DFT results

When Cd migration by the vacancy mechanism in TiC (Fm-3m) (on C's site, paired with a vacancy of C) is calculated with RPBE on r2SCAN geometries (remark: not checked against measurements; activation energies built on it missed their lab check), the migration barrier (in all three dimensions) is 2.92 eV and the top of the highest hop in which the guest moves (above the lowest guest-vacancy pair) is 1.88 eV.
We ran optB86b-vdW on r2SCAN geometries on Zr diffusion via vacancies in OsAl (Pm-3m) (on Al's site, paired with a vacancy of Al) (remark: not checked against measurements; an upper bound; activation energies built on it missed their lab check) and found that its migration barrier (in all three dimensions) is 3.84 eV and its top of the highest hop in which the guest moves (above the lowest guest-vacancy pair) is 3.84 eV.
When diffusion of the pair of substitutional S and a vacancy on Si sites along the coincidence interface of tetragonal MoSi2(110) with β-Si3N4(0001) (matched at 3:1 surface cells, rotated by 29.9°, Si3N4 strained by 3.1% and 2.8%) is calculated with DFT-r2SCAN (remark: this method missed its lab check; an idealized interface), the migration barrier (along [-111]) is 2.75 eV, the migration barrier (in the plane, perpendicular to [-111]) is 2.75 eV, the migration barrier in the easiest direction minus the bulk's is 1.60 eV and the migration barrier in the easiest direction minus the bulk's, plus the segregation energy is -0.09 eV.
When Sb_i diffusion in niobium(III) nitride (P-6m2) is calculated with PBEsol on r2SCAN geometries (remark: not checked against measurements; a lower path may be missing), the migration barrier (within the (001) plane) is 3.89 eV, the upper bound on the migration barrier (in all three dimensions) is 4.15 eV, the solution energy at the highest saddle (against bulk Sb) is 17.10 eV and the migration barrier as a true interstitial, never resting on a host atom's site is 2.41 eV.
We ran RPBE on r2SCAN geometries on Ag diffusion via vacancies in rhodium aluminide (Pm-3m) (on Rh's site, paired with a vacancy of Rh) (remark: not checked against measurements; an upper bound; activation energies built on it missed their lab check) and found that its migration barrier (in all three dimensions) is 3.09 eV and its top of the highest hop in which the guest moves (above the lowest guest-vacancy pair) is 2.00 eV.
When diffusion of the interstitial F along the coincidence interface of Al3Sc(111) with Ta-terminated WC-type TaN(0001) (matched at 1:4 surface cells, rotated by 0°, TaN strained by -1.6% and -1.6%) is calculated with DFT-r2SCAN (remark: this method missed its lab check; an idealized interface), the migration barrier (along [10-1]) is 0.56 eV, the migration barrier (along [-12-1]) is 0.56 eV, the migration barrier in the easiest direction minus the bulk's is -0.03 eV and the migration barrier in the easiest direction minus the bulk's, plus the segregation energy is -0.31 eV.
When Pt diffusion via vacancies in iridium(IV) oxide (P42/mnm) (on Ir's site, paired with a vacancy of Ir) is calculated with optB86b-vdW on r2SCAN geometries (remark: not checked against measurements; a structure wasn't relaxed in its final electronic state; activation energies built on it missed their lab check), the migration barrier (in all three dimensions) is 4.53 eV and the top of the highest hop in which the guest moves (above the lowest guest-vacancy pair) is 3.61 eV.
When diffusion of the pair of substitutional B and a vacancy on Si sites along the Σ5 (310)[001] symmetric tilt grain boundary in fluorite NiSi2 is calculated with DFT-PBEsol (remark: not checked against measurements; a lower path may exist), the migration barrier (along [001]) is 1.69 eV.
When Ge migration by the interstitial mechanism in RuSi (Pm-3m) is calculated with DFT-r2SCAN (remark: not checked against measurements), the migration barrier (within the (100) plane) is 0.84 eV, the migration barrier (in all three dimensions) is 0.85 eV, the solution energy at the highest saddle (against bulk Ge) is 8.53 eV, the energy of the true interstitial above the lowest form, where it takes a host atom's site is 0.54 eV and the migration barrier as a true interstitial, never resting on a host atom's site is 0.40 eV.
We ran RPBE on diffusion of the pair of substitutional Sn and a vacancy on Si sites in bulk MnP-type NiSi (remark: not checked against measurements) and found that its migration barrier is 1.35 eV.
When Pt diffusion via vacancies in ScAl (Pm-3m) (on Sc's site, paired with a vacancy of Sc) is calculated with DFT-r2SCAN (remark: not checked against measurements; the whole cell distorts, so it may depend on the cell's size; an upper bound; activation energies built on it missed their lab check), the migration barrier (in all three dimensions) is 1.12 eV and the top of the highest hop in which the guest moves (above the lowest guest-vacancy pair) is 1.05 eV.
When interstitial vanadium diffusion in 3C-carborundum (path: the lowest for long-range travel, charge +2) is calculated with DFT-PBEsol (remark: a change of spin could lower the barrier; not checked against measurements), the migration barrier is 3.08 eV.
We ran DFT-r2SCAN on Ni_i diffusion in cuprite red copper oxide (path: the lowest for long-range travel, charge 0) (remark: not checked against measurements) and found that its migration barrier is 0.53 eV.
We ran PBEsol on r2SCAN geometries on interstitial vanadium diffusion in tantalum(III) nitride (P-6m2) (remark: not checked against measurements) and found that its migration barrier (within the (001) plane) is 2.81 eV, its migration barrier (in all three dimensions) is 3.23 eV and its solution energy at the highest saddle (against bulk V) is 12.24 eV.
We ran DFT-PBEsol on Pt_i diffusion in zinc monoxide (path: the lowest for long-range travel within one plane, charge +1) (remark: not checked against measurements) and found that its migration barrier is 0.63 eV.
When O-vacancy-assisted migration of O-site S in hafnium(IV) oxide (Pca21) (path: the lowest for long-range travel along one line, charge 0) is calculated with DFT-r2SCAN (remark: not checked against measurements), the migration barrier is 2.83 eV.
When Nb migration by the vacancy mechanism in Ta2AlC (P63/mmc) (on Al's site, paired with a vacancy of Al) is calculated with PBEsol on r2SCAN geometries (remark: not checked against measurements; activation energies built on it missed their lab check), the migration barrier (within the (001) plane) is 1.22 eV and the top of the highest hop in which the guest moves (above the lowest guest-vacancy pair) is 1.22 eV.
When Y diffusion via vacancies in columbium (Im-3m) (on Nb's site, paired with a vacancy of Nb) is calculated with optB86b-vdW on r2SCAN geometries (remark: not checked against measurements), the migration barrier (in all three dimensions) is 0.95 eV, the top of the highest hop in which the guest moves (above the lowest guest-vacancy pair) is 0.08 eV and the solute-vacancy binding energy (positive if they attract) is 0.96 eV.
When the W-site vacancy on the Si-terminated (101) surface of C11b WSi2 (ideal cut, lowest-energy termination) is calculated with DFT-r2SCAN (remark: this method missed its lab check on pure metals' adatoms; its lowest form is Si vacancy plus Si on W's site; a lower path may exist; a lower form of the defect may exist; may depend on the cell's size; may not be converged with the cell's size; uses lower magnetic states in which it wasn't relaxed; this ideal face wouldn't be stable in equilibrium), the migration barrier (along [010]) is 3.03 eV, the activation energy of diffusion, formation plus migration (along [010], stoichiometric crystal at 300 °C) is 4.19 eV, the saddle-point energy relative to the unreconstructed defect (along [010]) is 3.01 eV, the migration barrier (across [010]) is 3.80 eV, the activation energy of diffusion, formation plus migration (across [010], stoichiometric crystal at 300 °C) is 4.96 eV and the saddle-point energy relative to the unreconstructed defect (across [010]) is 3.77 eV.
We ran RPBE on diffusion of the pair of substitutional Cl and a vacancy on Al sites along the coincidence interface of Al3Sc(111) with Si-terminated 3C-SiC(111) (matched at 4:13 surface cells, rotated by 13.9°, SiC strained by 4.1% and 4.1%) (remark: the same calculation in r2SCAN missed its lab check; an idealized interface; a lower path may exist) and found that its migration barrier (along [10-1]) is 2.08 eV, its migration barrier (along [-12-1]) is 2.08 eV, its migration barrier in the easiest direction minus the bulk's is 0.67 eV and its migration barrier in the easiest direction minus the bulk's, plus the segregation energy is -1.14 eV.
We ran DFT-r2SCAN on diffusion of the pair of substitutional Ta and a vacancy on Si sites along the (114)[1-10] symmetric tilt grain boundary in C11b MoSi2 (remark: not checked against measurements; may depend on the cell's width) and found that its migration barrier (along [1-10]) is 2.96 eV and its migration barrier in the easiest direction minus the bulk's is 1.73 eV.
When Mn diffusion via vacancies in iridium monosilicide (Pnma) (on Ir's site, paired with a vacancy of Ir, axes b < a < c) is calculated with PBEsol on r2SCAN geometries (remark: not checked against measurements; activation energies built on it missed their lab check), the migration barrier (along [010]) is 2.81 eV, the upper bound on the migration barrier (in all three dimensions) is 3.10 eV and the top of the highest hop in which the guest moves (above the lowest guest-vacancy pair) is 2.81 eV.
When Nb diffusion via vacancies in Mo3Al (Pm-3n) (on Mo's site, paired with a vacancy of Mo) is calculated with RPBE on r2SCAN geometries (remark: not checked against measurements; an upper bound; activation energies built on it missed their lab check), the migration barrier (in all three dimensions) is 3.37 eV and the top of the highest hop in which the guest moves (above the lowest guest-vacancy pair) is 3.25 eV.
We ran DFT-r2SCAN on Ca_i diffusion in anatase titanium(IV) oxide (I41/amd) (path: the lowest for long-range travel, charge +2) (remark: not checked against measurements) and found that its migration barrier is 0.79 eV.